First-principles data

Formula & Space group & Method & Volume [Å³ per atom] \\
\hline
Li4Ta3NbO12 & R3 & r²SCAN & 10.5 \\
MgZn₃S₄ & P4̄3m, no. 215 & r²SCAN & 20.3 \\
Be₂SnSiN₄ & Pc, no. 7 & r²SCAN & 9.6 \\
CaB2C2 & P4/mbm & GGA-PBEsol & 10.4 \\